DFT results

Task: estimate the HSE06 result for Dy2MgS4 [Fd-3m] (remark: 4f levels left out).
Answer: computed VBM–CBM gap 2.70 eV
When Dy2MgS4 (monoclinic) is measured, the band gap is 2.38 eV (single crystal).

Q: What does HSE06 give for RuO(PO4) [C2/c]?
A: The computed VBM–CBM gap is 1.88 eV.

Task: estimate the HSE06 result for Cs4RbAu4 [I4/m].
Answer: computed VBM–CBM gap 0.00 eV

Q: What does HSE06 give for Al4TaNb3O16 [P2]?
A: The computed VBM–CBM gap is 4.34 eV.

Task: estimate the HSE06 result for Co2GeS4 [Pmn21].
Answer: computed VBM–CBM gap 2.84 eV

Task: estimate the r²SCAN+rVV10 result for MgW2CoP4 [R-3m].
Answer: computed VBM–CBM gap 0.00 eV

Q: What does r2SCAN give for Sr3Cu2Se4 [C2/m] (without spin polarization)?
A: The computed VBM–CBM gap is 1.41 eV.

Q: What does r²SCAN+U give for NiFeVO4 [Imma]?
A: The computed VBM–CBM gap is 0.56 eV.

Q: What does HSE06 give for TlSnF3 [Cc]?
A: The computed VBM–CBM gap is 3.81 eV.

Task: estimate the HSE06 result for GdAsO3 [Cm].
Answer: computed VBM–CBM gap 4.23 eV

Task: estimate the GW (G0W0 from r²SCAN) result for AlBrF4 [P21/c].
Answer: computed VBM–CBM gap 6.30 eV

Q: What does r²SCAN+rVV10 give for Ta2Te5 [P21/m]?
A: The computed VBM–CBM gap is 0.00 eV.

Q: What does r2SCAN give for Ca3MoO5 [Cc]?
A: The computed VBM–CBM gap is 0.49 eV.

Q: What does r²SCAN+U give for SnV3O8 [P1]?
A: The computed VBM–CBM gap is 0.95 eV.

Task: estimate the r²SCAN+rVV10 result for NaLi3Ca3B21AsF [P4/mmm].
Answer: computed VBM–CBM gap 0.00 eV

Task: estimate the HSE06 result for lithium ferrophosphate (LiFePO4) [Pnma].
Answer: computed VBM–CBM gap 4.15 eV

Task: estimate the HSE06 result for MgTiN2 [R-3m].
Answer: computed VBM–CBM gap 1.29 eV

Q: What does r²SCAN+rVV10 give for Li6SbOF [F-43m]?
A: The computed VBM–CBM gap is 1.18 eV.

Q: What does r2SCAN give for LaCo2Ir2B4 [P-4]?
A: The computed VBM–CBM gap is 0.00 eV.

Q: What does r²SCAN+rVV10 give for Cs2CeF6 [C2/c]?
A: The computed VBM–CBM gap is 2.95 eV.

Task: estimate the r2SCAN result for CuGaMoO5 [Pca21].
Answer: computed VBM–CBM gap 1.01 eV

Task: estimate the r2SCAN result for hafnium germanate (HfGeO4) [I41/a].
Answer: computed VBM–CBM gap 5.00 eV

Task: estimate the r2SCAN result for CuHf2O5 [P-1].
Answer: computed VBM–CBM gap 0.54 eV

Task: estimate the r2SCAN result for Pd3RhSe4 [P2/m].
Answer: computed VBM–CBM gap 0.00 eV

Task: estimate the HSE06 result for LiMn3AlO8 [R-3m].
Answer: computed VBM–CBM gap 3.83 eV

Task: estimate the r2SCAN result for InOsO4 [Pnc2].
Answer: computed VBM–CBM gap 0.68 eV

Q: What does r²SCAN+rVV10 give for aurous sulfide (Au2S) [Pn-3m] (without spin polarization)?
A: The computed VBM–CBM gap is 2.31 eV.

Q: What does r2SCAN give for FeB-type manganese monoboride?
A: The computed VBM–CBM gap is 0.00 eV.
In experiments on it, the band gap is 0 eV (a metal, no gap).

Q: What does r2SCAN give for Fe6SiB [P21/m]?
A: The computed VBM–CBM gap is 0.00 eV.

Q: What does HSE06 give for NiCoMnMo4B7N7SeS7Br3Cl3 [P-3]?
A: The computed VBM–CBM gap is 1.52 eV.

Task: estimate the HSE06 with spin-orbit coupling result for PbSnI3 [P-3m1].
Answer: computed VBM–CBM gap 0.20 eV

Q: What does HSE06 give for Na17Nd11Bi8O36 [Cm] (remark: 4f levels left out)?
A: The computed VBM–CBM gap is 1.32 eV.